Simulation summary

trigonal rhenium molybdenum tungsten sulfide (ReMoWS₉) in P3m1, #156 by rSCAN (remark: doubtful) → N(E) within ~0.4 eV of EF 0.468 states/eV per atom
monoclinic yttrium gallium aluminum nitride (YGaAlN₃) in Cm, #8, +0.75% strain applied along the [001] axis by PBE → energy difference ΔE with respect to the unstrained lattice 0.360 meV atom⁻¹, uniaxial tensile stress (negative in compression) 1.327 GPa
bixbyite gallium oxide by PBE0@PBE → computed band gap Eg 4.48 eV [lab value: Ga2O3 (C2/m): band gap 4.8 eV (approximate)]
monoclinic titanium orthosilicate (TiSiO₄) in P2, #3, +3% [001] uniaxial strain, lateral dimensions fixed by SevenNet-l3i5 (machine-learned potential) → wavenumber of the lowest-lying optical phonon at the Brillouin zone centre (negative if imaginary) 42.85 1/cm
PbGeAs2 in R3m by LDA → N(E) within ~0.2 eV of EF 0.182 states/eV per atom, average vF 3.867 10⁵ m/s
rhombohedral titanium tin sulfide (TiSn₃S₈) in R3̄m, #166, +1% strain applied along the [11̄00] axis by GLLB-SC → computed band gap Eg 1.45 eV
B1 scandium nitride, (001) in-plane biaxial strain of -2.25%, no out-of-plane cell relaxation by PBE → energy difference ΔE with respect to the unstrained lattice 20.43 meV atom⁻¹, mean biaxial stress (tension positive) -12.98 GPa
hexagonal tantalum carbide (TaC) in P6₃/mmc, #194, under 3 GPa by SevenNet-0 (machine-learned potential) → bulk modulus B 255 GPa [lab value: TaC (Fm-3m) at ambient pressure: bulk modulus 330 GPa (298 K, isothermal)]
rhombohedral cadmium zirconate (CdZrO₃) in R3c, #161, -1.5% strain applied along the [11̄00] axis by HSE06@PBE → computed band gap Eg 4.19 eV
A15 Mo₃Ge by PBE → volume per atom 15.2 Å³/atom
γ-gallium selenide in R3m, #160, (0001)-plane biaxial strain: +2.4% by PET-OMAD-S+D3(BJ) (machine-learned potential) (remark: without LO-TO splitting) → highest phonon wavenumber at q = 0 (without LO–TO splitting) 297 1/cm [lab value: unstrained GaSe (γ, R3m): highest zone-centre phonon 307.4 cm⁻¹ (single crystal, 298 K, A1 mode, Raman scattering)]
SnGeSi2O8 in Imm2 by r²SCAN → volume per atom 9.3 Å³/atom
orthorhombic gallium aluminum arsenide (GaAl₃As₄) in Amm2, #38, (100)-plane biaxial strain: -2.4% by PBEsol → wavenumber of the lowest-lying optical phonon at the Brillouin zone centre (negative if imaginary) 56.00 1/cm
cubic chromium disulfide (CrS₂) in Fd3̄m, #227, (001)-plane biaxial strain: +3% by PET-OMat-S (machine-learned potential) → energy difference ΔE with respect to the unstrained lattice 4.080 meV atom⁻¹, mean biaxial stress (tension positive) 0.933 GPa
hexagonal C1 Na6 O1 in P6̄m2, #187 by PBE → N(E) within ~0.2 eV of EF 0.330 states/eV per atom
triclinic lithium silver gold chloride (LiAgAu₂Cl₈) in P1̄, #2 by PBE+D3(BJ) → theoretical density 4.699 g/cm³, a-axis lattice constant 3.952 Å, unit-cell parameter b 6.361 Å, unit-cell parameter c 11.20 Å, average distance from the Cl site to its first coordination shell 2.516 Å